- CdI2, 2D sheet, in-plane strain: +2%, biaxial: HSE06@PBE ionization potential 6.99 eV
- GeS, 2D sheet: HSE06@PBE ionization potential 5.52 eV
- ordered Zr0.5Ti0.5S3, 2D sheet, in-plane strain: +1.5%, biaxial: DFT-PBE (remark: doubtful) ionization potential 5.78 eV
- GeTe, sheet, +0.5% biaxial strain in its plane: DFT (r2SCAN) ionization potential 4.40 eV